Simulation summary

Crystal  System  Theory  Remark  Result
Ba-doped rock-salt CaO (8 Ba replacing Ca in 16 formula units)  one quasi-random cell, stress-free, space group P1, pseudocubic axes a ≤ b ≤ c  DFT (LDA)  not checked against measurements  lattice constant a 5.082 Å; lattice constant b 5.082 Å; lattice constant c 5.152 Å; volume per formula unit 33.25 Å³; largest deviation of a cell angle from 90° 1.0 degrees
cubic zinc-blende AlN with 4.17% of the cations substituted by Ca and 4.17% by Sn  stress-free, one quasi-random Al44Ca2Sn2N48 cell  DFT-PBEsol  not checked against measurements  lattice constant a 4.433 Å